Computed values

When a single gas-phase pair of neutral H and K atoms (lowest electronic state found, unrestricted calculation) is calculated with scalar-relativistic r2SCAN (remark: spin-contaminated, so the true ground state's may differ), the difference between the numbers of majority- and minority-spin electrons at 0.6 Å is 0.00 and the difference between the numbers of majority- and minority-spin electrons at 0.9 Å is 0.00.

When a single gas-phase pair of neutral Ba and Pt atoms (lowest electronic state found, unrestricted calculation) is calculated with scalar-relativistic MP2 (remark: unlike r2SCAN's), the difference between the numbers of majority- and minority-spin electrons at 0.5 Å is 0.00.

When an isolated pair of neutral Ti and Sr atoms (lowest electronic state found, spin-unrestricted) is calculated with scalar-relativistic r2SCAN, the difference between the numbers of majority- and minority-spin electrons at 1.2 Å is 4, the difference between the numbers of majority- and minority-spin electrons at 1.3 Å is 4, the difference between the numbers of majority- and minority-spin electrons at 1.4 Å is 4, the difference between the numbers of majority- and minority-spin electrons at 1.5 Å is 4, the difference between the numbers of majority- and minority-spin electrons at 1.6 Å is 4 and the difference between the numbers of majority- and minority-spin electrons at 1.8 Å is 4.

When a single gas-phase pair of neutral Al and Hg atoms (lowest electronic state found, unrestricted calculation) is calculated with scalar-relativistic r2SCAN, the difference between the numbers of majority- and minority-spin electrons at 0.25 Å is 1, the difference between the numbers of majority- and minority-spin electrons at 0.3 Å is 1, the difference between the numbers of majority- and minority-spin electrons at 0.35 Å is 1, the difference between the numbers of majority- and minority-spin electrons at 0.4 Å is 1, the difference between the numbers of majority- and minority-spin electrons at 0.45 Å is 1 and the difference between the numbers of majority- and minority-spin electrons at 0.5 Å is 1.

We ran scalar-relativistic ωB97M-V on a single gas-phase pair of neutral Be and Cr atoms (lowest electronic state found, unrestricted calculation) (remark: unlike r2SCAN's) and found that its difference between the numbers of majority- and minority-spin electrons at 1.3 Å is 2.

When an isolated pair of neutral Mg and Tc atoms (lowest electronic state found, spin-unrestricted) is calculated with scalar-relativistic CCSD(T) (remark: less sure, as one determinant describes the pair poorly; unlike r2SCAN's), the difference between the numbers of majority- and minority-spin electrons at 0.7 Å is 3.

When a single gas-phase pair of neutral Rb and Ir atoms (lowest electronic state found, unrestricted calculation) is calculated with scalar-relativistic r2SCAN, the difference between the numbers of majority- and minority-spin electrons at 0.8 Å is 0.00, the difference between the numbers of majority- and minority-spin electrons at 0.9 Å is 0.00, the difference between the numbers of majority- and minority-spin electrons at 1 Å is 0.00, the difference between the numbers of majority- and minority-spin electrons at 1.1 Å is 0.00, the difference between the numbers of majority- and minority-spin electrons at 1.2 Å is 0.00 and the difference between the numbers of majority- and minority-spin electrons at 1.3 Å is 0.00.

When a single gas-phase pair of neutral Rb and Y atoms (lowest electronic state found, unrestricted calculation) is calculated with scalar-relativistic CCSD(T) (remark: unlike r2SCAN's), the difference between the numbers of majority- and minority-spin electrons at 0.3 Å is 2, the difference between the numbers of majority- and minority-spin electrons at 0.9 Å is 0.00, the difference between the numbers of majority- and minority-spin electrons at 1.2 Å is 2, the difference between the numbers of majority- and minority-spin electrons at 1.3 Å is 2, the difference between the numbers of majority- and minority-spin electrons at 1.4 Å is 2 and the difference between the numbers of majority- and minority-spin electrons at 1.5 Å is 2.

When a single gas-phase pair of neutral Mg and Cu atoms (lowest electronic state found, unrestricted calculation) is calculated with scalar-relativistic r2SCAN, the difference between the numbers of majority- and minority-spin electrons at 0.15 Å is 1, the difference between the numbers of majority- and minority-spin electrons at 0.2 Å is 1, the difference between the numbers of majority- and minority-spin electrons at 0.25 Å is 1, the difference between the numbers of majority- and minority-spin electrons at 0.3 Å is 1, the difference between the numbers of majority- and minority-spin electrons at 0.35 Å is 1 and the difference between the numbers of majority- and minority-spin electrons at 0.4 Å is 1.

We ran scalar-relativistic MP2 on a single gas-phase pair of neutral Ba and Bi atoms (lowest electronic state found, unrestricted calculation) (remark: unlike r2SCAN's) and found that its difference between the numbers of majority- and minority-spin electrons at 0.8 Å is 3.

We ran scalar-relativistic r2SCAN on a single gas-phase pair of neutral Ca and Ni atoms (lowest electronic state found, unrestricted calculation) and found that its difference between the numbers of majority- and minority-spin electrons at 0.5 Å is 2, its difference between the numbers of majority- and minority-spin electrons at 0.6 Å is 0.00, its difference between the numbers of majority- and minority-spin electrons at 0.7 Å is 0.00, its difference between the numbers of majority- and minority-spin electrons at 0.8 Å is 0.00, its difference between the numbers of majority- and minority-spin electrons at 0.9 Å is 0.00 and its difference between the numbers of majority- and minority-spin electrons at 1 Å is 0.00.

We ran scalar-relativistic r2SCAN on a single gas-phase pair of neutral Na and Pb atoms (lowest electronic state found, unrestricted calculation) and found that its difference between the numbers of majority- and minority-spin electrons at 2 Å is 3, its difference between the numbers of majority- and minority-spin electrons at 2.2 Å is 3, its difference between the numbers of majority- and minority-spin electrons at 2.4 Å is 3 and its difference between the numbers of majority- and minority-spin electrons at 2.6 Å is 3.

We ran scalar-relativistic r2SCAN on an isolated pair of neutral Ga and Zr atoms (lowest electronic state found, spin-unrestricted) and found that its difference between the numbers of majority- and minority-spin electrons at 0.7 Å is 3, its difference between the numbers of majority- and minority-spin electrons at 0.8 Å is 3, its difference between the numbers of majority- and minority-spin electrons at 0.9 Å is 3, its difference between the numbers of majority- and minority-spin electrons at 1 Å is 3, its difference between the numbers of majority- and minority-spin electrons at 1.1 Å is 1 and its difference between the numbers of majority- and minority-spin electrons at 1.2 Å is 1.

When a single gas-phase pair of neutral Nb and Ba atoms (lowest electronic state found, unrestricted calculation) is calculated with scalar-relativistic PBE0 (remark: unlike r2SCAN's), the difference between the numbers of majority- and minority-spin electrons at 0.4 Å is 3.

We ran scalar-relativistic ωB97M-V on an isolated pair of neutral Y and Nb atoms (lowest electronic state found, spin-unrestricted) (remark: the basis may hold a barely bound electron too tightly; unlike r2SCAN's) and found that its difference between the numbers of majority- and minority-spin electrons at 0.35 Å is 2.

We ran scalar-relativistic MP2 on a single gas-phase pair of neutral Rh and Te atoms (lowest electronic state found, unrestricted calculation) (remark: unlike r2SCAN's) and found that its difference between the numbers of majority- and minority-spin electrons at 1.2 Å is 3.